{"formula": "diamond-cubic germanium", "sg": "Fd-3m, #227", "case": "Bi_{Ge}–N_{Ge} complex, exp. lattice, q = 0, C3v", "xc": "r2SCAN", "mean bond length d_N–Ge from the defect N to its 3 nearest Ge atoms (64-atom host supercell, 1×1×1 k-mesh) [Å]": 1.964, "net μ_spin [μ_B]": 0}